Simulation summary

Crystal & Space group & System & Functional & Remark & Result \\
\hline
Au$_{4}$InGe & #146 & - & PET-OMAD-S (machine-learned potential) & - & lowest q = 0 optical phonon frequency ν$_{opt}$ (minus sign if imaginary) 40.98 cm⁻¹ \\
NaCdHBr$_{2}$ & #47 & on the lattice of NaZnHBr2 & HSE06@PBE & - & calculated band-gap energy 2.6 eV \\
SnPt$_{2}$S$_{6}$ & #164 & +2% biaxial strain in the (0001) plane & PET-OMat-S+D3(BJ) (machine-learned potential) & - & strain energy E$_{s}$ 8.818 meV per atom; average in-plane stress (σ$_{xx}$ + σ$_{yy}$)/2 (tensile > 0) 3.671 GPa \\
Ba$_{4}$CaZr$_{5}$O$_{15}$ & #65 & +2% uniaxial strain along [001], other dimensions held & PET-OMat-S (machine-learned potential) & - & strain energy E$_{s}$ 5.000 meV per atom; uniaxial stress (+ tensile, − compressive) 5.162 GPa \\
BaCrSb$_{2}$ & #139 & - & PET-OMat-S (machine-learned potential) & - & V/N 31 Å3/atom \\
GeBiInTe$_{4}$ & - & freestanding sheet & PBEsol & doubtful & EA 4.9 eV \\
Cu2CoNiF6 & R-3 & - & r2SCAN & - & net magnetization 0.1 Bohr magnetons per atom \\
KNaNiF$_{4}$ & #42 & -1% biaxial strain in the (001) plane & r2SCAN & - & electron effective mass m* 4.95 m0 \\